Simulation summary

- cubic Hf3NbN4 [Pm-3m, #221], Zr dopant on a Hf site, doped with 16.7% zirconium: PBE density of states within about 0.4 eV of the Fermi energy 0.389 states/eV per atom